With HISS, we obtain for Ca2Al3Ga5 (C222) (remark: doubtful: it includes the strain energy of another functional's geometry) an energy of mixing from CaAl4 and CaGa4 in the I4/mmm structure of -56.68 meV/atom.